First-principles data

According to SCAN+rVV10, Cu$_{4}$CdHgCl$_{8}$ (#38) has a hole mass (harmonic mean over directions) of 1.279 m_e. At the optB88-vdW+SOC level, RuNiPtTi (F-43m) shows a density of states within about 0.2 eV of the Fermi level of 1.450 states/eV per atom, a largest spin moment on one atom of 0.395 μB and a largest orbital moment on one atom, in size of 0.025 μB. At the PBE0 level, Cd5ZnSe3Te3 (P3m1) shows a calculated band gap of 1.71 eV. At the BEEF-vdW level, HfZr$_{3}$TiO$_{10}$ (#160) (remark: doubtful: it includes the strain energy of another functional's geometry) shows a formation energy of -3.29 eV/atom. At the PBEsol+SOC level, TaVO$_{4}$ (#26) shows a magnetic moment of 0.33 μB/atom. At the PBEsol+SOC level, Na$_{2}$Ga$_{2}$GeSn (#187) shows a lowest optical phonon at the zone centre (negative if imaginary) of -68.33 cm⁻¹. At the DFT-PBEsol level, ordered SnS$_{0.2}$Se$_{0.8}$ (#12) (under 1.5 GPa pressure) shows a volume of 25.1 Å³/atom. According to Buckingham (force field), brookite TiO$_{2}$ (under biaxial strain of +1.5% in the (001) plane) has an energy relative to the unstrained cell of 4.234 meV/atom and a mean in-plane stress, positive in tension of 4.240 GPa.